(0001) face of low quartz (α-SiO2), terminated by geminal silanols at 9.7 per nm², C atom (bonded to 3 H and Ga; one of 3 alike) of intact adsorbed GaMe3, adsorption density 0.70 nm⁻² by PBEsol ΔSCF on r2SCAN+rVV10 geometries (remark: not checked against measurements) → C 1s CLS (ref.: C bonded to 3 H and Ga in GaMe3 gas) -0.91 eV